Task: estimate the r2SCAN result for La2 O1 Sb1 in P4/nmm, #129 (element: H).
Answer: theoretical bandgap of the H-filled structure 0.00 eV